{"compound": "monoclinic ZrO2", "space_group": "P21/c", "system": "S on O's site, on the O site with 3 Zr neighbours at a mean 2.09 Å, net spin 1 μB at charge +3 and 0 μB at charge +2, in a metastable form at charge +2", "method": "r²SCAN", "remark": "it has rearranged away from the named sites; one charge is never the lowest (negative U)", "mass-weighted displacement ΔQ between the charge states (+3/+2) [amu^½ Å]": 2.26, "largest displacement of an atom between the charge states (+3/+2) [Å]": 0.23}
{"compound": "amorphous HfO2 with 6.7 OH per nm²", "system": "reaction Ru(tmm)(CO)3 → Ru(tmm)(CO)2* + CO (Ru(tmm)(CO)3 = tricarbonyl(trimethylenemethane)ruthenium) at a full inhibitor layer of bis(dimethylamino)dimethylsilane (bound by SiMe2(NMe2)2 + H* → SiC4H12N* + C2H7N; 1.7 per nm²), less one molecule per cell,, 1.19 nm² cell", "method": "r²SCAN+rVV10", "remark": "not checked against measurements; a spectator ligand has slipped on or left its metal; one patch of a glass that a learned potential made", "transition-state energy (relative to the separated reactants) [eV]": 0.81, "activation barrier (from the adsorbed state) [eV]": 1.73, "shift of the transition-state energy by the inhibitor (inhibited less uninhibited surface, each at its best site) [eV]": 0.10}